Crystal; Symmetry; Case; Functional; Result
Mn-Fe-Al compound MnFeAl₂; I4̄m2; substitutional Zn impurity at the Al site (ZnAl) (site 2 of 2), 1 out of 18; DFT-r2SCAN; substitutional energy 0.52 eV
Rh-Pt-Cu compound RhPtCu₄; P4/mmm; (110) slab, 3.8 Å slab; DFT-PBEsol; surface energy γ 2.11 J/m2